amorphous Ga-Zn oxide (Ga:Zn = 1:1), O atom (bonded to 2 Ga and 1 Zn; 2.62 Å from the defect) at interstitial H (charge -1; as a hydroxyl; nearest metals Zn at 2.2 Å, Zn at 2.5 Å, Ga at 2.7 Å, Ga at 2.8 Å and Ga at 3.0 Å) by r²SCAN (remark: such values missed their lab check; a learned potential made the glass; metals trap two of the electrons) => quadrupole coupling C_Q of ¹⁷O 4.87 MHz, field-gradient asymmetry η 0.09
a-GaZnO (Ga:Zn = 1:5), O atom (bonded to 4 Zn; 3.86 Å from the defect) at an O vacancy holding one H (charge +1; as H on metal; the missing O was bonded to 5 Zn; nearest metals Zn at 2.1 Å, Zn at 2.1 Å, Zn at 2.4 Å, Zn at 2.4 Å and Zn at 2.8 Å) by LAK on r2SCAN geometries (remark: such values missed their lab check; a learned potential made the glass) => quadrupole coupling C_Q of ¹⁷O 2.27 MHz
amorphous Ga-Zn oxide (Ga:Zn = 1:2), O atom (bonded to 1 Ga and 3 Zn at 1.90 to 2.30 Å) (the higher in coupling of 2 such), defect-free, quenched sample 5 by HSE06 on r2SCAN geometries (remark: such values missed their lab check; a learned potential made the glass) => quadrupole coupling C_Q of ¹⁷O 5.03 MHz
amorphous phase of In-Ga-Zn-O with 1:4:1 cation stoichiometry, O atom (bonded to 1 In, 2 Ga and 1 Zn; 3.68 Å from the defect) at an O vacancy (charge +2; the missing O was bonded to 2 Ga and 1 Zn; nearest metals Ga at 2.0 Å, Ga at 2.3 Å, Ga at 2.6 Å, Zn at 2.7 Å and In at 3.4 Å) by LAK on r2SCAN geometries (remark: such values missed their lab check; a learned potential made the glass; includes a lasting rearrangement of the glass) => quadrupole coupling C_Q of ¹⁷O -2.16 MHz
amorphous phase of In-Ga-Zn-O with 2:3:1 cation stoichiometry, O atom (bonded to 3 In; 3.01 Å from the defect) at an O vacancy holding one H (charge -1; as H on metal; the missing O was bonded to 1 In, 2 Ga and 1 Zn; nearest metals Ga at 1.6 Å, Ga at 1.8 Å, Zn at 2.5 Å, In at 2.8 Å and Ga at 3.3 Å) by LAK on r2SCAN geometries (remark: such values missed their lab check; a learned potential made the glass; metals trap two of the electrons, and in HSE06 such forms are almost never as stable as charge +1) => quadrupole coupling C_Q of ¹⁷O 4.84 MHz
amorphous In-Zn oxide (In:Zn = 1:2), O atom (of a hydroxyl; neighbours In at 2.22 Å (which has 6 O), In at 2.26 Å (6 O), Zn at 2.29 Å (5 O); H at 0.973 Å; 0.97 Å from the defect) at interstitial H (charge +1; as a hydroxyl; nearest metals Zn at 2.3 Å, Zn at 2.5 Å, In at 2.7 Å, In at 2.7 Å and In at 2.7 Å) by LAK on r2SCAN geometries (remark: such values missed their lab check; a learned potential made the glass) => quadrupole coupling C_Q of ¹⁷O -6.50 MHz, field-gradient asymmetry η 0.66
a-InZnO (In:Zn = 1:5), O atom (bonded to 1 In and 3 Zn; 3.65 Å from the defect) at interstitial H (charge -1; as H on metal; nearest metals Zn at 1.7 Å, Zn at 1.7 Å, Zn at 2.9 Å, Zn at 3.1 Å and Zn at 3.2 Å) by HSE06 on r2SCAN geometries (remark: such values missed their lab check; a learned potential made the glass; usually not the lowest form at this charge) => quadrupole coupling C_Q of ¹⁷O -2.71 MHz
a-InGaO (In:Ga = 1:1), O atom (bonded to 1 In and 2 Ga at 1.82 to 2.16 Å), defect-free, quenched sample 5 by r²SCAN (remark: such values missed their lab check; a learned potential made the glass) => quadrupole coupling C_Q of ¹⁷O 3.54 MHz, field-gradient asymmetry η 0.79
a-GaZnO (Ga:Zn = 5:1), O atom (bonded to 2 Ga and 1 Zn; 3.61 Å from the defect) at interstitial H (charge -1; as a hydroxyl; nearest metals Ga at 2.4 Å, Ga at 2.5 Å, Ga at 2.9 Å, Ga at 3.0 Å and Ga at 3.2 Å) by LAK on r2SCAN geometries (remark: such values missed their lab check; a learned potential made the glass; metals trap two of the electrons; includes a lasting rearrangement of the glass) => quadrupole coupling C_Q of ¹⁷O 4.26 MHz
amorphous phase of In-Ga-Zn-O with 1:3:2 cation stoichiometry, O atom (bonded to 1 Ga and 2 Zn; 3.84 Å from the defect) at interstitial H (charge +1; as a hydroxyl; nearest metals Zn at 2.4 Å, In at 2.5 Å, Zn at 2.6 Å, Ga at 2.8 Å and Zn at 3.5 Å) by HSE06 on r2SCAN geometries (remark: such values missed their lab check; a learned potential made the glass) => quadrupole coupling C_Q of ¹⁷O 4.62 MHz
amorphous In-Ga-Zn oxide (In:Ga:Zn = 2:1:3), O atom (bonded to 2 In, 1 Ga and 1 Zn; 3.36 Å from the defect) at an O vacancy (charge 0; the missing O was bonded to 2 In and 1 Zn; nearest metals In at 2.0 Å, Zn at 2.3 Å, In at 2.6 Å, Zn at 2.6 Å and In at 3.0 Å) by LAK on r2SCAN geometries (remark: such values missed their lab check; a learned potential made the glass; it may ionize in a larger cell) => quadrupole coupling C_Q of ¹⁷O -2.58 MHz
a-InGaO (In:Ga = 2:1), O atom (bonded to 2 In and 2 Ga; 3.83 Å from the defect) at an O vacancy (charge +2; the missing O was bonded to 1 In and 2 Ga; nearest metals Ga at 2.1 Å, In at 2.2 Å, Ga at 2.6 Å, Ga at 2.8 Å and In at 3.6 Å) by r²SCAN (remark: such values missed their lab check; a learned potential made the glass; includes a lasting rearrangement of the glass; the sign means little, as η is near 1) => quadrupole coupling C_Q of ¹⁷O -1.43 MHz, field-gradient asymmetry η 0.90
a-InZnO (In:Zn = 5:1), O atom (bonded to 4 In; 3.88 Å from the defect) at interstitial H (charge +1; as a hydroxyl; nearest metals Zn at 2.5 Å, In at 2.6 Å, In at 2.6 Å, In at 3.0 Å and Zn at 3.2 Å) by HSE06 on r2SCAN geometries (remark: such values missed their lab check; a learned potential made the glass) => quadrupole coupling C_Q of ¹⁷O 3.60 MHz
amorphous phase of In-Ga-Zn-O with 3:1:1 cation stoichiometry, O atom (bonded to 3 In; 3.69 Å from the defect) at interstitial H (charge -1; as a hydroxyl; nearest metals Zn at 2.4 Å, Zn at 2.7 Å, In at 2.7 Å, In at 2.9 Å and In at 2.9 Å) by r²SCAN (remark: such values missed their lab check; a learned potential made the glass; metals trap two of the electrons, and in HSE06 such forms are almost never as stable as charge +1; includes a lasting rearrangement of the glass; the sign means little, as η is near 1) => quadrupole coupling C_Q of ¹⁷O 4.74 MHz, field-gradient asymmetry η 0.90
a-InZnO (In:Zn = 2:1), O atom (neighbours In at 2.13 Å (which has 6 O), In at 2.13 Å (4 O), In at 2.17 Å (5 O), In at 2.39 Å (6 O); 2.36 Å from the defect) at an O vacancy (charge 0; the missing O was bonded to 3 In; nearest metals In at 1.6 Å, In at 2.0 Å, In at 2.1 Å, Zn at 3.6 Å and Zn at 3.6 Å) by r²SCAN (remark: such values missed their lab check; a learned potential made the glass) => quadrupole coupling C_Q of ¹⁷O 3.28 MHz, field-gradient asymmetry η 0.75
amorphous phase of In-Ga-Zn-O with 1:3:6 cation stoichiometry, O atom (bonded to 2 Ga and 1 Zn; 2.87 Å from the defect) (the higher in coupling of 2 such) at an O vacancy holding one H (charge +1; as H on metal; the missing O was bonded to 1 Ga and 3 Zn; nearest metals Ga at 1.8 Å, Zn at 2.0 Å, Zn at 2.3 Å, Zn at 2.8 Å and Ga at 3.4 Å) by HSE06 on r2SCAN geometries (remark: such values missed their lab check; a learned potential made the glass) => quadrupole coupling C_Q of ¹⁷O 5.28 MHz